{"formula": "monoclinic-phase HfO₂(001) capacitor with Ti₃AlC(001) electrodes", "case": "C atom (bonded to 6 Ti at 2.02 to 2.15 Å; 2.0 Å into the electrode from the electrode's outer plane) in a stack", "xc": "PBEsol ΔSCF on r2SCAN geometries", "remark": "atoms' shifts narrowly missed their lab check; one small model of the interface; the stack's own moments are left out", "XPS binding energy of C 1s with respect to the Fermi level, calibrated to a single experimental line [eV]": 282.36, "C 1s BE shift vs. the electrode-interior average [eV]": 0.02, "initial-state contribution to the C 1s core-level shift relative to the mean line inside the electrode [eV]": 0.02, "final-state contribution to the C 1s core-level shift relative to the mean line inside the electrode [eV]": 0.00}
{"formula": "zinc blende ZnO with Mg on 8.33% of the cation sites", "case": "stress-free, one quasi-random Zn44Mg4O48 cell", "xc": "DFT (PBEsol)", "remark": "not checked against measurements", "energy referenced to the wurtzite polymorph [meV per formula unit]": 16.3}